Simulation summary

With MACE-MPA-0 (machine-learned potential), we obtain for BaSrTiSnO6 [F-43m] a bulk modulus B of 150 GPa.
Calculations on ordered AlAs0.5Sb0.5 [P3m1, #156] with PET-MAD-S 1.6 (machine-learned potential) yield a bulk modulus B of 59 GPa.
Calculations on indium bismuthide (InBi) [P6_3/mmc, #194] with GGA-PBEsol yield a bulk modulus B of 48 GPa.
Calculations on ordered Ta0.5Nb0.5N [P3m1, #156] with MACE-MPA-0 (machine-learned potential) yield a bulk modulus B of 227 GPa.
Calculations on 1T-platinum diselenide with optB88-vdW (remark: doubtful: it relaxed to a cell whose proportions differ from the given one's by over 8%) yield a bulk modulus B of 45 GPa.
With GGA-PBEsol, we obtain for Ti2CaSrO6 [P4/mmm, #123] a bulk modulus B of 188 GPa.
Calculations on B2 ZrRu [Pm-3m] with GGA-PBEsol yield a bulk modulus B of 200 GPa.
With GFN1-xTB (tight binding), we obtain for Cu5Cl4Br [I4/mmm] a bulk modulus B of 80 GPa.
Calculations on NaRbNbSe2 [P3m1] with PET-OMat-S (machine-learned potential) yield a bulk modulus B of 22 GPa.
Experimentally, HfO2 (PbCl2 type, Pnma) has a bulk modulus of 340 GPa. With MACE-MPA-0 (machine-learned potential), we obtain for cubic HfO2 [Fm-3m] a bulk modulus B of 248 GPa.
In experiments on TiN (Fm-3m), the bulk modulus is 277 GPa. With r²SCAN+rVV10, we obtain for titanium nitride (TiN) a bulk modulus B of 302 GPa.
Calculations on rutile WO2 [P42/mnm] with PET-MAD-S 1.6 (machine-learned potential) yield a bulk modulus B of 276 GPa.
With RPBE, we obtain for TlKCl2 [P-3m1, #164] (at the lattice parameters of KTlBr2) a bulk modulus B of 8 GPa.
With GGA-PBEsol, we obtain for InCo2Ge [Fm-3m, #225] a bulk modulus B of 161 GPa.
Calculations on Al2AgTi [P4/mmm, #123] with GGA-PBE yield a bulk modulus B of 109 GPa.
With PET-OMat-S (machine-learned potential), we obtain for Cd2Zn2S3Se [P3m1] a bulk modulus B of 56 GPa.
Calculations on AlGaInP3 [Cm, #8] with PET-MAD-S 1.6 (machine-learned potential) yield a bulk modulus B of 74 GPa.
Calculations on Al3Ga2Sc3N8 [Pm, #6] with MACE-MPA-0 (machine-learned potential) yield a bulk modulus B of 152 GPa.
With PET-OMat-S (machine-learned potential), we obtain for Bi4TaGaCd2 [Pmm2, #25] a bulk modulus B of 33 GPa.
With MACE-MPA-0 (machine-learned potential), we obtain for Sn5Si9 [Imm2, #44] a bulk modulus B of 70 GPa.
Calculations on FePd2Pt [Pmmm] with EAM (force field) yield a bulk modulus B of 227 GPa.
With GGA-PBEsol, we obtain for WNi [P4/mmm, #123] a bulk modulus B of 285 GPa.
With PET-OMat-S (machine-learned potential), we obtain for ordered W0.5Mo0.5N [Pmma, #51] a bulk modulus B of 351 GPa.
Calculations on CuAuCs6O2 [P-6m2, #187] with MACE-MPA-0 (machine-learned potential) yield a bulk modulus B of 12 GPa.
As measured, TiC (Fm-3m) has a bulk modulus of 240 GPa. With GGA-PBEsol, we obtain for rock-salt titanium carbide a bulk modulus B of 269 GPa.
With LDA, we obtain for ordered InSb0.25As0.75 [P-43m, #215] a bulk modulus B of 56 GPa.
With GGA-PBEsol, we obtain for EuGe2-type calcium disilicide a bulk modulus B of 63 GPa.
Calculations on cubic perovskite rubidium germanium bromide with PET-OMat-S (machine-learned potential) yield a bulk modulus B of 23 GPa.
With PET-MAD-S 1.6+D3(BJ) (machine-learned potential), we obtain for ordered HfS1.75Se0.25 [P3m1, #156] a bulk modulus B of 36 GPa.
As measured, TlCl (Pm-3m) has a bulk modulus of 23.5 GPa. Calculations on thallium chloride (TlCl) [Fm-3m, #225] with PBEsol+SOC yield a bulk modulus B of 24 GPa.
With GGA-PBE, we obtain for ordered AlAs0.75Sb0.25 [Pmm2, #25] a bulk modulus B of 61 GPa.
In experiments on NaNbO3 (Pbcm), the bulk modulus is 157.5 GPa (298 K). With GGA-PBEsol, we obtain for sodium niobate (NaNbO3) [Amm2, #38] a bulk modulus B of 155 GPa.